First-principles data

We ran DFT (r2SCAN) on lanthanum aluminum germanide (I4_1md) and found that its 5d-projected electron count per La site in the occupied bands is 2.3, its barycentre of the filled part of the La 5d band referenced to the Fermi energy is -2.16 eV, its 4f-projected electron count per La site in the occupied bands is 0.1, its barycentre of the filled part of the La 4f band referenced to the Fermi energy is -1.94 eV, its 3p-projected electron count per Al site in the occupied bands is 2.0 and its barycentre of the filled part of the Al 3p band referenced to the Fermi energy is -3.34 eV.